| formula | space group | method | formation energy from the elements [eV per atom] |
|---|---|---|---|
| cubic ZrPtBi | F-43m | r2SCAN | -0.6 |
| monoclinic NbSeCl | C2/m | r²SCAN+D4 | -1.2 |
| cubic La3GaO | Pm-3m | r2SCAN | -1.5 |
| tetragonal TiClF3 | I4mm | rev-vdW-DF2 | -3.0 |